Computed values

| Compound | System | Method | Remark | Electric quadrupole interaction constant C_Q(⁶⁷Zn) [MHz] |
|---|---|---|---|---|
| amorphous InGaZnO4 generated with a cooling rate of 270 K/ps | Zn atom (bonded to 4 O; 3.59 Å from the defect) at interstitial H (charge +1; as a hydroxyl; nearest metals Zn at 2.3 Å, In at 2.6 Å, Ga at 2.6 Å, Zn at 2.7 Å and In at 3.0 Å) | LAK on r2SCAN geometries | such values missed their lab check; a learned potential made the glass | 16.9 |